Cd2Sn2P3Sb (space group C2), Si substituting for P (site 2 of 2), 1 in 12; rev-vdW-DF2 (remark: doubtful: it includes the strain energy of another functional's geometry); substitution energy E_sub: 1.15 eV